Simulation summary

Mg3MnN4 [Pmn21] by DFT-r2SCAN → Mg root mean square displacement (1D RMSD) at 298 K 0.083 Å, Mn root mean square displacement (1D RMSD) at 298 K 0.060 Å, N root mean square displacement (1D RMSD) at 298 K 0.080 Å
NaPO3 [P-1] by DFT-r2SCAN → Na root mean square displacement (1D RMSD) at 298 K 0.118 Å, P root mean square displacement (1D RMSD) at 298 K 0.086 Å, O root mean square displacement (1D RMSD) at 298 K 0.115 Å
CaMnSbO6 [P-31c] by r2SCAN+U → Ca root mean square displacement (1D RMSD) at 298 K 0.091 Å, Mn root mean square displacement (1D RMSD) at 298 K 0.079 Å, Sb root mean square displacement (1D RMSD) at 298 K 0.076 Å, O root mean square displacement (1D RMSD) at 298 K 0.093 Å
La4N2Te3 [C2/m] by r2SCAN+rVV10 → La root mean square displacement (1D RMSD) at 298 K 0.092 Å, N root mean square displacement (1D RMSD) at 298 K 0.096 Å, Te root mean square displacement (1D RMSD) at 298 K 0.109 Å
Ca2OsH6 [Fm-3m] by DFT-r2SCAN → Ca root mean square displacement (1D RMSD) at 298 K 0.086 Å, Os root mean square displacement (1D RMSD) at 298 K 0.067 Å, H root mean square displacement (1D RMSD) at 298 K 0.155 Å
Sb4Se3S3 [P21/m] by r2SCAN+rVV10 → Sb root mean square displacement (1D RMSD) at 298 K 0.130 Å, Se root mean square displacement (1D RMSD) at 298 K 0.118 Å, S root mean square displacement (1D RMSD) at 298 K 0.122 Å
β-TeO2 by r2SCAN+rVV10 → Te root mean square displacement (1D RMSD) at 298 K 0.097 Å, O root mean square displacement (1D RMSD) at 298 K 0.117 Å
Zn2Fe3VO8 [C2/m] by r2SCAN+U → Zn root mean square displacement (1D RMSD) at 298 K 0.074 Å, Fe root mean square displacement (1D RMSD) at 298 K 0.070 Å, V root mean square displacement (1D RMSD) at 298 K 0.063 Å, O root mean square displacement (1D RMSD) at 298 K 0.072 Å
alumotantite (AlTaO4) by DFT-r2SCAN → Al root mean square displacement (1D RMSD) at 298 K 0.057 Å, Ta root mean square displacement (1D RMSD) at 298 K 0.050 Å, O root mean square displacement (1D RMSD) at 298 K 0.063 Å
Tb3Mn3Ga2Si [P-62m] by DFT-r2SCAN → Tb root mean square displacement (1D RMSD) at 298 K 0.083 Å, Mn root mean square displacement (1D RMSD) at 298 K 0.088 Å, Ga root mean square displacement (1D RMSD) at 298 K 0.084 Å, Si root mean square displacement (1D RMSD) at 298 K 0.094 Å
MnMoN2 [Pbcm] by DFT-r2SCAN → Mn root mean square displacement (1D RMSD) at 298 K 0.077 Å, Mo root mean square displacement (1D RMSD) at 298 K 0.044 Å, N root mean square displacement (1D RMSD) at 298 K 0.061 Å
YCu2Si2 [I4/mmm] by DFT-r2SCAN → Y root mean square displacement (1D RMSD) at 298 K 0.070 Å, Cu root mean square displacement (1D RMSD) at 298 K 0.082 Å, Si root mean square displacement (1D RMSD) at 298 K 0.072 Å
Cs3P6N11 [P4132] by DFT-r2SCAN → Cs root mean square displacement (1D RMSD) at 298 K 0.121 Å, P root mean square displacement (1D RMSD) at 298 K 0.060 Å, N root mean square displacement (1D RMSD) at 298 K 0.076 Å
CoFeAlO4 [P4122] by r2SCAN+U → Co root mean square displacement (1D RMSD) at 298 K 0.066 Å, Fe root mean square displacement (1D RMSD) at 298 K 0.065 Å, Al root mean square displacement (1D RMSD) at 298 K 0.061 Å, O root mean square displacement (1D RMSD) at 298 K 0.067 Å
CoRu3 [P-6m2] by DFT-r2SCAN → Co root mean square displacement (1D RMSD) at 298 K 0.072 Å, Ru root mean square displacement (1D RMSD) at 298 K 0.050 Å
LaCoGe2 [Cmcm] by DFT-r2SCAN → La root mean square displacement (1D RMSD) at 298 K 0.077 Å, Co root mean square displacement (1D RMSD) at 298 K 0.084 Å, Ge root mean square displacement (1D RMSD) at 298 K 0.085 Å